First-principles data

[DFT (r2SCAN)] Ti₄W₂In₃C₃ (C2/c): In 5p orbital occupancy per atom = 2.3, barycentre of the filled part of the In 5p band referenced to the Fermi energy = -3.56 eV, C 2p orbital occupancy per atom = 3.3, barycentre of the filled part of the C 2p band referenced to the Fermi energy = -4.73 eV